crystal  space group  method  superconducting gap variation over the Fermi surface (r2SCAN) [%]  ξ_clean (r²SCAN) [nm]  r2SCAN London penetration depth λ_L in the clean limit [nm]  r2SCAN product λ⟨ω²⟩ of EPC constant and mean square phonon frequency [meV²]  Allen–Dynes logarithmic average frequency [meV]
Li₂ScTiB₆ (lithium scandium titanium boride)  P3m1  DFT (r2SCAN)  381  1509  68  1345  52.0